Computed values

InGa5BSb7 (R3m) / PET-OMAD-S (machine-learned potential) / V/N: 28 Å³/atom
tetragonal PtRu (P4/nmm, tetragonal) / HSE12 / V/N: 14 Å³/atom
tetragonal RuTaZr (I4mm, tetragonal) / PBEsol+DMFT / largest long-lived d-shell local moment in the paramagnetic state: 0.060 Bohr magnetons / largest unscreened (instantaneous) d-shell local moment: 1.486 Bohr magnetons / quasiparticle mass renormalization: 1.051
rhombohedral SnNa2GeCl6 (R3, rhombohedral), [1-100] axis strained uniaxially by -1.5% / r²SCAN (remark: without LO-TO splitting) / highest Γ-point phonon frequency: 295 1/cm